First-principles data

Q: What does r²SCAN+rVV10 give for perovskite SrTiO3 with 3 Nd for Sr and 3 Al for Ti in 8 formula units (one quasi-random cell, stress-free, space group P1, pseudocubic axes a ≤ b ≤ c) (remark: not checked against measurements; omits the quantum motion that keeps real SrTiO3 non-polar; includes local shifts around the defects)?
A: The mean Ti polar displacement along the a axis is 0.001 Å, the mean polar off-centring of titanium along the b axis is 0.003 Å and the average polar shift of Ti in the c direction is 0.008 Å.